First-principles data

According to r2SCAN+rVV10, tetragonal MoLa3As5 [No. 100] has a total magnetic moment per atom of 0.00 μ_B/atom. According to r2SCAN+rVV10, tetragonal Co2Nb [No. 123] (remark: the magnetic order is undecided) has a total magnetic moment per atom of 0.96 μ_B/atom. At the r2SCAN+rVV10 level, cubic InCa3SbTe3 [No. 221] shows a total magnetic moment per atom of 0.00 μ_B/atom. According to r2SCAN+rVV10, monoclinic PtO7N2 [No. 14] has a total magnetic moment per atom of 0.00 μ_B/atom. At the r2SCAN+rVV10 level, rhombohedral Sb2SiTe5 [No. 166] shows a total magnetic moment per atom of 0.00 μ_B/atom. According to r2SCAN+rVV10, orthorhombic In2SiTe5 [No. 20] has a total magnetic moment per atom of 0.00 μ_B/atom. At the DFT-r2SCAN level, ilmenite-type VCuO3 [No. 148] shows a total magnetic moment per atom of 0.00 μ_B/atom. According to r2SCAN+U, cubic ZrMnSr2O6 [No. 225] has a total magnetic moment per atom of 0.00 μ_B/atom. At the r2SCAN+rVV10 level, rhombohedral Y2GeS [No. 166] shows a total magnetic moment per atom of 0.00 μ_B/atom. At the DFT-r2SCAN level, hexagonal Ga3La2Ge [No. 187] shows a total magnetic moment per atom of 0.00 μ_B/atom. At the DFT-r2SCAN level, CsKCu4F12 [I-4m2] shows a total magnetic moment per atom of 0.00 μ_B/atom. At the DFT-r2SCAN level, trigonal Cu2Te (copper(I) telluride) [No. 164] shows a total magnetic moment per atom of 0.00 μ_B/atom. According to DFT-r2SCAN, hexagonal Tl5Au2Tc [No. 174] has a total magnetic moment per atom of 0.00 μ_B/atom. At the DFT-r2SCAN level, fcc gadolinium shows a total magnetic moment per atom of 0.00 μ_B/atom. Experimentally, Gd (α) has a saturation moment per atom of 7.63 μB (at ~0 K, easy axis 30° to c). According to DFT-r2SCAN, Ba2Co5P4 [C2/m] has a total magnetic moment per atom of 0.00 μ_B/atom. At the r2SCAN+U level, rhombohedral YMo3B4O12 [No. 155] (remark: the magnetic order is undecided) shows a total magnetic moment per atom of 0.00 μ_B/atom. According to DFT-r2SCAN, Nb3Mn3Si2B [P-62m] has a total magnetic moment per atom of 0.00 μ_B/atom. According to DFT-r2SCAN, monoclinic SnAuMnNbSi [No. 12] (remark: the magnetic order is undecided) has a total magnetic moment per atom of 0.46 μ_B/atom. At the DFT-r2SCAN level, orthorhombic PtBa2SiO6 [No. 70] shows a total magnetic moment per atom of 0.00 μ_B/atom. At the r2SCAN+rVV10 level, BiSnF5 [Pc] shows a total magnetic moment per atom of 0.00 μ_B/atom. At the DFT-r2SCAN level, Mg3NbO5 [C2/m] shows a total magnetic moment per atom of 0.00 μ_B/atom. At the r2SCAN+rVV10 level, monoclinic Sn2In2S5 [No. 12] shows a total magnetic moment per atom of 0.00 μ_B/atom. At the DFT-r2SCAN level, cubic Co4Mn3Hf [No. 229] shows a total magnetic moment per atom of 1.68 μ_B/atom. At the DFT-r2SCAN level, tetragonal CoCaSiH [No. 129] shows a total magnetic moment per atom of 0.00 μ_B/atom. According to DFT-r2SCAN, orthorhombic TiGe5 [No. 63] has a total magnetic moment per atom of 0.00 μ_B/atom. According to r2SCAN+U, YCu6O8 [Fm-3m] has a total magnetic moment per atom of 0.07 μ_B/atom. At the r2SCAN+U+rVV10 level, monoclinic Ni2CuBiO6 [No. 7] shows a total magnetic moment per atom of 0.20 μ_B/atom. At the r2SCAN+rVV10 level, orthorhombic Bi2Ga4O10 [No. 18] shows a total magnetic moment per atom of 0.00 μ_B/atom. According to r2SCAN+rVV10, Cu2Se3 [P3m1] has a total magnetic moment per atom of 0.00 μ_B/atom. According to r2SCAN+rVV10, monoclinic Pd2CuRb2S4 [No. 12] has a total magnetic moment per atom of 0.00 μ_B/atom. At the r2SCAN+U level, Mn2WO4 [P21/c] shows a total magnetic moment per atom of 0.00 μ_B/atom. At the r2SCAN+rVV10 level, Zr3O5Se [Pmmn] shows a total magnetic moment per atom of 0.00 μ_B/atom.